crystal & space group & case & method & result \\
\hline
TiO2-II & Pbcn & As substituting for O, 1 in 32 & MS2 & net spin magnetic moment per cell 1 μ_B; largest single-site spin moment (m_max) 0.461 μ_B \\
CoNi4Cu3 & P1 & - & EAM (force field) & average volume per atom 11.3 Å^3/atom \\